First-principles data

At the DFT-LDA level, a Pb_Cu center (site 1 of 2) in enargite-type Cu3SbS4 (1 out of 12) shows a density of states within about 0.4 eV of the Fermi level of 0.387 states/eV per atom.